Q: What does PET-MAD-S 1.6 (machine-learned potential) give for a (100)-oriented surface of strontium trisulfide (SrS3) (space group P-42_1m, No. 113) (d_slab = 13.3 Å)?
A: The surface energy per unit area is 0.41 J m-2.

Q: What does DFT (PBEsol) give for a (11-20)-oriented surface of Ge4NiPd2 (space group R-3m, No. 166) (d_slab = 3.9 Å)?
A: The surface energy per unit area is 1.10 J m-2.

Task: estimate the BLYP result for a (11-20)-oriented surface of CrF6Rb (space group R-3, No. 148) (d_slab = 7.5 Å).
Answer: surface energy per unit area 0.11 J m-2

Task: estimate the HSE06 hybrid DFT result for the (010) surface of BaAg2VS4 (space group I222) (10.5 Å film) (remark: doubtful: it includes the strain energy of another functional's geometry).
Answer: surface energy per unit area 0.17 J m-2

Task: estimate the MACE-MPA-0 (machine-learned potential) result for a (100)-oriented surface of Ni3V2 (space group Cmcm, No. 63) (d_slab = 19.0 Å).
Answer: surface energy per unit area 2.31 J m-2

Task: estimate the r2SCAN meta-GGA result for the (110) surface of Zr3Au2In (space group P4/mmm) (8.7 Å film).
Answer: surface energy per unit area 1.42 J m-2

Q: What does PET-MAD-S 1.6 (machine-learned potential) give for a (11-20)-oriented surface of Ga2PdSr (space group R-3m, No. 166) (d_slab = 4.3 Å)?
A: The surface energy per unit area is 1.00 J m-2.

Task: estimate the SCAN+rVV10 result for a (100)-oriented surface of GaHf2Zn2 (space group Cmmm, No. 65) (d_slab = 10.5 Å) (remark: doubtful: it includes the strain energy of another functional's geometry).
Answer: surface energy per unit area 2.18 J m-2

Task: estimate the HSE12s result for the (0001) surface of Sc4Ir2Rh (space group R-3m) (21.9 Å film) (remark: doubtful: it includes the strain energy of another functional's geometry).
Answer: surface energy per unit area 1.17 J m-2

Task: estimate the PET-OMAD-S (machine-learned potential) result for a (010)-oriented surface of barium disulfide (BaS2) (space group C2/c, No. 15) (d_slab = 4.7 Å).
Answer: surface energy per unit area 0.43 J m-2

Q: What does r2SCAN meta-GGA give for a (001)-oriented surface of Cl3TlZn (space group C2/m, No. 12) (d_slab = 14.6 Å)?
A: The surface energy per unit area is 0.08 J m-2.

Task: estimate the MACE-MPA-0 (machine-learned potential) result for the (100) surface of ZrRu2Si2 (space group I4/mmm) (8.1 Å film).
Answer: surface energy per unit area 2.06 J m-2